compound; space group; functional; remark; result
Ti3Mn3SiAs2; P-62m, No. 189; r2SCAN; doubtful; "unit-cell edge length a 6.479 Å; cell length c 3.636 Å"
In2GaAl2Sb5; I-4m2, No. 119; HSE06; -; "unit-cell edge length a 4.462 Å; cell length c 31.58 Å; ρ 5.082 g/cm3; average nearest-neighbor distance ⟨dNN⟩ 2.720 Å; shortest nearest-neighbor distance 2.684 Å"